TaHfS3Se [P3m1], on the lattice of VHfS3Se | r²SCAN+rVV10 (remark: without LO-TO splitting) | highest phonon wavenumber at q = 0 (without LO–TO splitting) 358 cm⁻¹